Calculated properties

r2SCAN+rVV10 shifted to the HSE06 gap predicts that Na2AgCaBr5 (space group Cmc21) has a refractive index at long wavelengths of 1.78, an electronic permittivity of 3.16, a refractive index at 589 nm of 1.81, a birefringence at long wavelengths of 0.013, a birefringence at 589 nm of 0.014 and a Abbe number of 31.
r2SCAN+rVV10 shifted to the HSE06 gap predicts that C7H8N2O2 (space group P-1) has a refractive index at long wavelengths of 1.84, an electronic permittivity of 3.37, a refractive index at 589 nm of 1.94, a birefringence at long wavelengths of 0.737, a birefringence at 589 nm of 0.942 and an onset of direct absorption at 1 per μm of 3.70 eV.
r2SCAN+rVV10 shifted to the HSE06 gap gives orthorhombic Br2 F2 Nb1 (space group Immm, no. 71) a refractive index at long wavelengths of 2.11, an electronic permittivity of 4.45, a refractive index at 589 nm of 2.23, a birefringence at long wavelengths of 0.553, a birefringence at 589 nm of 0.735 and a Abbe number of 11.
r2SCAN shifted to the HSE06 gap gives double perovskite Ba2TmNbO6 (remark: 4f levels left out) a refractive index at long wavelengths of 2.06, an electronic permittivity of 4.24, a refractive index at 589 nm of 2.11, a Abbe number of 31, an onset of direct absorption at 1 per μm of 4.73 eV and a calculated onset above band gap of 0.23 eV.
r2SCAN+rVV10 shifted to the HSE06 gap predicts that rhombohedral As1 I1 Sr2 (space group R-3m, no. 166) has a refractive index at long wavelengths of 2.34, an electronic permittivity of 5.48, a refractive index at 589 nm of 2.63, a birefringence at long wavelengths of 0.005, a birefringence at 589 nm of 0.078 and an onset of direct absorption at 1 per μm of 2.28 eV.
r2SCAN shifted to the HSE06 gap gives triclinic RbLiTeO3·2H2O (space group P1, no. 1) a refractive index at long wavelengths of 1.63, an electronic permittivity of 2.65, a refractive index at 589 nm of 1.65, a birefringence at long wavelengths of 0.073, a birefringence at 589 nm of 0.081 and a Abbe number of 37.
r2SCAN shifted to the HSE06 gap predicts that tetragonal Cs4 O5 Te1 (space group I4, no. 79) has a refractive index at long wavelengths of 1.75, an electronic permittivity of 3.07, a refractive index at 589 nm of 1.78, a birefringence at long wavelengths of 0.065, a birefringence at 589 nm of 0.075 and a Abbe number of 33.
r2SCAN+U shifted to the HSE06 gap gives monoclinic Cs1 O12 P3 U2 (space group P2_1/c, no. 14) a refractive index at long wavelengths of 1.66, an electronic permittivity of 2.76, a refractive index at 589 nm of 1.68, a birefringence at long wavelengths of 0.004, a birefringence at 589 nm of 0.005 and a Abbe number of 44.
r2SCAN shifted to the HSE06 gap gives tetragonal Br1 Cs2 F6 Na1 (space group I4/mmm, no. 139) a refractive index at long wavelengths of 1.58, an electronic permittivity of 2.49, a refractive index at 589 nm of 1.60, a birefringence at long wavelengths of 0.195, a birefringence at 589 nm of 0.210 and a Abbe number of 43.
r2SCAN+rVV10 shifted to the HSE06 gap gives triclinic C8H5CuN7O2 (space group P-1, no. 2) a refractive index at long wavelengths of 1.79, an electronic permittivity of 3.20, a refractive index at 589 nm of 1.83, a birefringence at long wavelengths of 0.338, a birefringence at 589 nm of 0.366 and a Abbe number of 26.
r2SCAN+U shifted to the HSE06 gap gives orthorhombic F1 O5 V3 (space group Pmn2_1, no. 31) a refractive index at long wavelengths of 2.90, an electronic permittivity of 8.41, a refractive index at 589 nm of 2.62, a birefringence at long wavelengths of 0.314, a birefringence at 589 nm of 1.559 and an onset of direct absorption at 1 per μm of 1.51 eV.
r2SCAN+rVV10 shifted to the HSE06 gap predicts that monoclinic Cs3 La2 Se6 Y1 (space group C2/m, no. 12) has a refractive index at long wavelengths of 2.24, an electronic permittivity of 5.03, a refractive index at 589 nm of 2.38, a birefringence at long wavelengths of 0.079, a birefringence at 589 nm of 0.109 and a Abbe number of 11.